{"formula": "Mg9Si5", "sg": "P63/m", "case": "Pt substituting for Si (site 3 of 3), 1 in 10", "xc": "DFT-PBEsol", "substitution energy [eV]": -1.26}
{"formula": "AlGa4P3As2", "sg": "R3m", "case": "cadmium on the gallium site (Cd_Ga) (site 1 of 4), 1/16 substitution", "xc": "hybrid DFT (HSE06)", "remark": "doubtful: it includes the strain energy of another functional's geometry", "substitution energy [eV]": 1.72}
{"formula": "ZrAgAl", "sg": "P63/mmc", "case": "Hg substituting for Al, 1 in 12", "xc": "hybrid DFT (HSE06)", "substitution energy [eV]": 0.62}
{"formula": "Ni3Co3FeMn", "sg": "Pmmm", "case": "chromium on the manganese site (Cr_Mn), 1/4 substitution", "xc": "r2SCAN+rVV10", "remark": "doubtful: it includes the strain energy of another functional's geometry", "substitution energy [eV]": 1.38}
{"formula": "In3Pt2RhLa3", "sg": "P31m", "case": "aluminum on the indium site (Al_In), 1/9 substitution", "xc": "SevenNet-0 (machine-learned potential)", "substitution energy [eV]": -0.34}
{"formula": "PbCaSr", "sg": "Pnma", "case": "tin on the lead site (Sn_Pb), 1/8 substitution", "xc": "DFT-PBEsol", "substitution energy [eV]": -0.27}
{"formula": "Cu3SbSe4", "sg": "P-43m", "case": "bismuth on the selenium site (Bi_Se), 1/16 substitution", "xc": "hybrid DFT (HSE06)", "substitution energy [eV]": 1.62}
{"formula": "PtZrSi", "sg": "P31m", "case": "bismuth on the silicon site (Bi_Si) (next to 3 Pt and 6 Zr), 1/9 substitution", "xc": "PET-OMAD-S (machine-learned potential)", "substitution energy [eV]": 2.77}
{"formula": "Tl2Te3", "sg": "C2/m", "case": "Br substituting for Te (4-fold site), 1 in 18", "xc": "DFT (r2SCAN)", "remark": "doubtful", "substitution energy [eV]": -0.72}
{"formula": "Al2NbHf3C2", "sg": "P3m1", "case": "lead on the aluminum site (Pb_Al) (next to 6 Al, 3 Hf and 3 Nb), 1/8 substitution", "xc": "DFT (r2SCAN)", "substitution energy [eV]": 0.34}
{"formula": "ZrFeBr6", "sg": "C2/m", "case": "sulfur on the bromine site (S_Br) (site 2 of 2), 1/24 substitution", "xc": "hybrid DFT (HSE06)", "remark": "doubtful: it includes the strain energy of another functional's geometry", "substitution energy [eV]": 2.34}
{"formula": "Co2FeW", "sg": "P4/mmm", "case": "manganese on the iron site (Mn_Fe), 1/8 substitution", "xc": "SevenNet-l3i5 (machine-learned potential)", "substitution energy [eV]": -0.22}
{"formula": "Ba4Mg3", "sg": "Cmmm", "case": "Al substituting for Mg, 1 in 12", "xc": "DFT (r2SCAN)", "substitution energy [eV]": 0.04}
{"formula": "IrTaSi", "sg": "Pnma", "case": "molybdenum on the tantalum site (Mo_Ta), 1/8 substitution", "xc": "MACE-MPA-0 (machine-learned potential)", "substitution energy [eV]": 0.76}
{"formula": "BiTi2Hf2Sb", "sg": "I4mm", "case": "indium on the antimony site (In_Sb), 1/5 substitution", "xc": "PET-OMat-S (machine-learned potential)", "substitution energy [eV]": 1.09}
{"formula": "TiGeSe6", "sg": "P-1", "case": "yttrium on the titanium site (Y_Ti), 1/4 substitution", "xc": "HSE06+D3(BJ)", "substitution energy [eV]": -0.05}